We ran PBE0-D3(BJ)//ωB97X-D3(BJ) on the gas-phase oxidative addition Ru(CH3)Cp(CO) + CH3OH → RuH(CH3O)(CH3)Cp(CO) (remark: the same calculation in ωB97M-V missed its lab check on transition metals' reaction enthalpies; the path may end in a higher isomer of the product) and found that its ΔH_r(T = 298 K) is 2.0 kJ/mol.

We ran PW6B95-D3(BJ)//ωB97X-D3(BJ) on ScBr₃ + In(CH₃)₃ → Sc(CH₃)Br₂ + In(CH₃)₂Br (gas-phase ligand exchange) (remark: not checked against measurements) and found that its ΔH_r(T = 298 K) is 37.3 kJ/mol.

When the gas-phase conversion of GeClF₃ to GeF₄ via protonolysis by HF with release of HCl is calculated with PW6B95-D3(BJ)//ωB97X-D3(BJ), the ΔH_r(T = 298 K) is 8.8 kJ/mol.

When the gas-phase oxidative addition NbCp(CO)3 + SiH2Cl2 → Nb(SiH2Cl)CpCl(CO)3 is calculated with PBE0-D3(BJ)//ωB97X-D3(BJ) (remark: the same calculation in ωB97M-V missed its lab check on transition metals' reaction enthalpies), the ΔH_r(T = 298 K) is -99.6 kJ/mol.